Crystal & Symmetry & Case & Functional & Remark & Result \\
\hline
hexagonal Sb2Te & - & +3% biaxial strain in the (0001) plane & rVV10 & - & near-Fermi-level density of states (DOS, window half-width ≈ 0.2 eV) 0.056 states/eV per atom; strain energy 12.34 meV atom⁻¹; average in-plane stress (σ_xx + σ_yy)/2 (tensile > 0) 1.934 GPa \\
SnZnNa2Se3S & Cm & - & r2SCAN+D3(BJ) & doubtful: it includes the strain energy of another functional's geometry & ΔE_mix vs. I-42m Na2ZnSnS4 and I-42m Na2ZnSnSe4 1.918 meV atom⁻¹ \\
GaPtSc & P-6m2 & - & HSEsol+SOC & - & V/N 16.6 Å3/atom \\
ordered Zn0.25Cd0.75S0.25Te0.75 & R3m & - & PET-OMat-S (machine-learned potential) & - & lowest optical phonon frequency at Γ (imaginary shown as negative) 24.60 cm-1 \\
SnIn & P4/mmm & - & HSE06 & without LO-TO splitting & highest phonon wavenumber at q = 0 (without LO–TO splitting) 79 cm-1 \\
YScCO & P63mc & - & PBEsol & - & formation energy from the elements -1.86 eV per atom \\
ordered In0.25Ga0.25Al0.5N & Amm2 & - & PBEsol & - & Hill-averaged shear modulus G_H 90.87 GPa; Hill Young's modulus E_H 232.9 GPa; Poisson's ratio (Hill) 0.282; Vickers hardness H_V from an empirical formula 13.72 GPa; v_L (polycrystal) 7.616 km s⁻¹ \\
YZrIn4 & F-43m & - & PET-MAD-S 1.6 (machine-learned potential) & - & lowest optical phonon frequency at Γ (imaginary shown as negative) 19.38 cm-1 \\
Ag4Ru & R-3m & - & HSE06 & - & formation energy from the elements 0.23 eV per atom \\
La2RuC & Immm & - & PBEsol & - & V/N 25.6 Å3/atom \\
GaCo5 & Cmmm & - & PBEsol+DMFT & - & largest persistent d-electron local moment in the paramagnet 0.636 Bohr magnetons; instantaneous d-shell moment (maximum over sites) 1.559 Bohr magnetons; quasiparticle mass renormalisation 2.058 \\
In2Ni & P4/mmm & - & r2SCAN & - & lowest optical phonon frequency at Γ (imaginary shown as negative) 78.03 cm-1 \\